{"formula": "a-HfLaZrOxNy (Hf:La:Zr = 77:15:8, O:N = 60:40)", "xc": "r2SCAN+rVV10", "remark": "a learned potential made the glass", "density (d) [g cm⁻³]": 8.994, "elastic modulus [GPa]": 135, "average coordination number of the cations": 6.07, "average nearest-neighbor bond length [Å]": 2.207, "formation energy per atom [eV atom⁻¹]": -2.90}
{"formula": "a-Ge0.48Sb0.2Te0.32", "xc": "r2SCAN with HSE06's shift", "remark": "a learned potential made the glass", "n at 1550 nm": 5.169}
{"formula": "amorphous Sn63Ga14W14Hf9 oxide", "xc": "r2SCAN+rVV10", "remark": "a learned potential made the glass", "density (d) [g cm⁻³]": 6.718, "elastic modulus [GPa]": 113, "average coordination number of the cations": 5.66, "average nearest-neighbor bond length [Å]": 2.023, "formation energy per atom [eV atom⁻¹]": -2.02}
{"formula": "amorphous Hf49Ti30Al21 oxide", "xc": "DFT-r2SCAN", "remark": "a learned potential made the glass", "static dielectric constant": 18.9}
{"formula": "a-Nb0.7Ti0.16Si0.14O2.35", "xc": "DFT-r2SCAN", "remark": "a learned potential made the glass", "static dielectric constant": 19.7}
{"formula": "amorphous Hf66La28Al6 oxynitride with 41% N", "xc": "r2SCAN+rVV10", "remark": "a learned potential made the glass", "density (d) [g cm⁻³]": 8.391, "elastic modulus [GPa]": 128, "average coordination number of the cations": 5.85, "average nearest-neighbor bond length [Å]": 2.238, "formation energy per atom [eV atom⁻¹]": -2.84}
{"formula": "a-C-H-Si (37 at.% H and 17 at.% Si, balance C, 1.843 g/cc)", "xc": "r2SCAN+rVV10", "remark": "a learned potential made the glass", "elastic modulus [GPa]": 89.9, "average nearest-neighbor bond length [Å]": 1.761, "formation energy per atom [eV atom⁻¹]": 0.143, "pressure (−Tr(σ)/3) [GPa]": 1.7}
{"formula": "a-Si0.59Sr0.3K0.06P0.05O1.635", "xc": "r2SCAN with HSE06's shift", "remark": "a learned potential made the glass", "theoretical optical band gap (Tauc) [eV]": 6.13, "n at 633 nm": 1.562}
{"formula": "a-SiAlOxNy (Si:Al = 66:34, O:N = 40:60)", "xc": "r2SCAN+rVV10", "remark": "a learned potential made the glass", "density (d) [g cm⁻³]": 2.987, "elastic modulus [GPa]": 198, "average coordination number of the cations": 4.10, "average nearest-neighbor bond length [Å]": 1.759, "formation energy per atom [eV atom⁻¹]": -1.84}
{"formula": "a-Ge0.05Te0.76Se0.19", "xc": "r2SCAN+rVV10", "remark": "a learned potential made the glass", "density (d) [g cm⁻³]": 5.443, "elastic modulus [GPa]": 18.6, "average CN": 2.32, "average nearest-neighbor bond length [Å]": 2.732, "formation energy per atom [eV atom⁻¹]": 0.0836}
{"formula": "Fe0.45Co0.31B0.24 metallic glass", "xc": "DFT-r2SCAN", "remark": "a learned potential made the glass", "density (d) [g cm⁻³]": 7.662, "average CN": 12.2, "average nearest-neighbor bond length [Å]": 2.422, "formation energy per atom [eV atom⁻¹]": -0.0151}
{"formula": "a-Ge0.33Te0.38Se0.29", "xc": "r2SCAN with HSE06's shift", "remark": "a learned potential made the glass; this method failed a lab check: Tauc gap, between like materials", "theoretical optical band gap (Tauc) [eV]": 0.912}
{"formula": "a-Al0.37Si0.37Mg0.26O1.555", "xc": "r2SCAN with HSE06's shift", "remark": "a learned potential made the glass", "theoretical optical band gap (Tauc) [eV]": 5.94, "n at 633 nm": 1.607}
{"formula": "a-ZrHfLaOxNy (Zr:Hf:La = 42:31:27, O:N = 60:40)", "xc": "DFT-r2SCAN", "remark": "a learned potential made the glass", "static dielectric constant": 24.6}
{"formula": "a-La0.61Ta0.33Al0.06O1.83", "xc": "DFT-r2SCAN", "remark": "a learned potential made the glass", "static dielectric constant": 23.0}
{"formula": "a-Ge0.41As0.26Se0.2S0.13", "xc": "r2SCAN with HSE06's shift", "remark": "a learned potential made the glass", "n at 1550 nm": 3.780}
{"formula": "a-Ga0.09Ge0.11Te0.56Se0.24", "xc": "r2SCAN+rVV10", "remark": "a learned potential made the glass", "density (d) [g cm⁻³]": 5.200, "elastic modulus [GPa]": 19.3, "average CN": 2.57, "average nearest-neighbor bond length [Å]": 2.610, "formation energy per atom [eV atom⁻¹]": -0.0887}
{"formula": "a-Ge0.47Te0.28Se0.25", "xc": "r2SCAN with HSE06's shift", "remark": "a learned potential made the glass; this method failed a lab check: Tauc gap, between like materials", "theoretical optical band gap (Tauc) [eV]": 0.669}
{"formula": "a-Si0.5Al0.25P0.25O2", "xc": "DFT-r2SCAN", "remark": "a learned potential made the glass", "static dielectric constant": 4.51}
{"formula": "a-Sn0.64Zn0.22Ge0.14O1.78", "xc": "r2SCAN with HSE06's shift", "remark": "a learned potential made the glass", "n at 633 nm": 2.059}
{"formula": "amorphous Si76Al24 oxynitride with 19% N", "xc": "DFT-r2SCAN", "remark": "a learned potential made the glass", "static dielectric constant": 5.56}
{"formula": "a-Ge0.15As0.35Te0.5", "xc": "DFT-r2SCAN", "remark": "a learned potential made the glass", "static dielectric constant": 21.6}
{"formula": "a-Zr0.62La0.2Y0.18O1.81", "xc": "r2SCAN+rVV10", "remark": "a learned potential made the glass", "density (d) [g cm⁻³]": 5.602, "elastic modulus [GPa]": 114, "average coordination number of the cations": 6.52, "average nearest-neighbor bond length [Å]": 2.237, "formation energy per atom [eV atom⁻¹]": -3.72}
{"formula": "a-Ta0.62Zn0.38O1.93", "xc": "r2SCAN+rVV10", "remark": "a learned potential made the glass", "density (d) [g cm⁻³]": 7.444, "elastic modulus [GPa]": 92.3, "average coordination number of the cations": 5.31, "average nearest-neighbor bond length [Å]": 1.982, "formation energy per atom [eV atom⁻¹]": -2.66}
{"formula": "amorphous Co88Ta12", "xc": "DFT-r2SCAN", "remark": "a learned potential made the glass", "density (d) [g cm⁻³]": 10.43, "average CN": 12.6, "average nearest-neighbor bond length [Å]": 2.560, "formation energy per atom [eV atom⁻¹]": 0.0756}
{"formula": "glassy Ge8S83Se9", "xc": "DFT-r2SCAN", "remark": "a learned potential made the glass", "static dielectric constant": 5.13}
{"formula": "amorphous Si62Al26Ca12 oxynitride with 17% N", "xc": "DFT-r2SCAN", "remark": "a learned potential made the glass", "static dielectric constant": 6.44}
{"formula": "a-Sb–S (50 at.% Sb and 50 at.% S)", "xc": "r2SCAN with HSE06's shift", "remark": "a learned potential made the glass; this method failed a lab check: Tauc gap, between like materials", "theoretical optical band gap (Tauc) [eV]": 1.14}
{"formula": "amorphous Ti77Hf23 oxide", "xc": "r2SCAN+rVV10", "remark": "a learned potential made the glass", "density (d) [g cm⁻³]": 5.357, "elastic modulus [GPa]": 131, "average coordination number of the cations": 5.88, "average nearest-neighbor bond length [Å]": 1.986, "formation energy per atom [eV atom⁻¹]": -3.40}
{"formula": "a-Si0.5Al0.39Mg0.11O1.695", "xc": "r2SCAN+rVV10", "remark": "a learned potential made the glass", "density (d) [g cm⁻³]": 2.594, "elastic modulus [GPa]": 92.1, "average coordination number of the cations": 4.22, "average nearest-neighbor bond length [Å]": 1.745, "formation energy per atom [eV atom⁻¹]": -3.04}
{"formula": "a-Zr0.54Al0.23Sc0.23O1.77", "xc": "DFT-r2SCAN", "remark": "a learned potential made the glass", "static dielectric constant": 19.3}
{"formula": "a-Ga0.15Si0.13Sb0.41Te0.31", "xc": "r2SCAN with HSE06's shift", "remark": "a learned potential made the glass", "n at 1550 nm": 4.704}